At the r²SCAN level, Zn replacing Pt (next to 12 Cu) in Cu8AgPt3 (space group Pmmm, no. 47) (1 in every 12 substituted) shows a unit-cell parameter a of 3.627 Å, a lattice parameter b of 3.774 Å, a lattice parameter c of 11.32 Å, a mean distance between the dopant and its 12 nearest neighbours of 2.587 Å and a relative change in volume per atom of -0.352 %.
At the r²SCAN level, Ti replacing Sc in Zn4RhSc (space group F-43m, no. 216) (1 in every 4 substituted) shows a unit-cell parameter a of 6.987 Å, a mean distance between the dopant and its 16 nearest neighbours of 2.911 Å and a relative change in volume per atom of -0.864 %.
According to PBEsol, ZnSnAsSb (space group Cc) has a unit-cell parameter a of 8.562 Å, a lattice parameter b of 8.563 Å, a lattice parameter c of 7.408 Å, a ρ of 5.692 g/cc, a nearest-neighbor distance averaged over all atoms of 2.538 Å and an angle between the a and c axes of the conventional cell of 125.1 °.
At the r²SCAN level, P replacing O (site 3 of 4) in Nb2Li6O7 (space group P-1, no. 2) (14.3% P doping) shows a unit-cell parameter a of 5.489 Å, a lattice parameter b of 5.390 Å, a lattice parameter c of 6.306 Å, a mean distance between the dopant and its 6 nearest neighbours of 2.454 Å and a relative change in volume per atom of 10.22 %.
At the r²SCAN level, As replacing Si (next to 6 Mo, 3 Si and 1 Ti) in Mo4Ti2Si5 (space group C2/c, no. 15) (1 in every 20 substituted) shows a unit-cell parameter a of 9.223 Å, a lattice parameter b of 16.38 Å, a lattice parameter c of 5.042 Å, a mean distance between the dopant and its 10 nearest neighbours of 2.683 Å and a relative change in volume per atom of 0.356 %.
At the r²SCAN level, Ta2NbMo3 (space group P4/mmm) shows a unit-cell parameter a of 3.215 Å and a lattice parameter c of 9.669 Å.
At the PBEsol level, Gd substituting for Bi in tetragonal zircon BiVO4 (space group I41/amd) (1 in 6) shows a unit-cell parameter a of 7.285 Å, a lattice parameter c of 6.386 Å, a mean distance between the dopant and its 8 nearest neighbours of 2.401 Å and a relative change in volume per atom of -0.802 %.
According to HSE06, Ge3O4 (space group Pbam) has a unit-cell parameter a of 7.521 Å, a lattice parameter b of 8.362 Å, a lattice parameter c of 2.903 Å, a ρ of 5.128 g/cc, a nearest-neighbor distance averaged over all atoms of 1.921 Å and a minimum atomic pair distance r_min of 1.903 Å.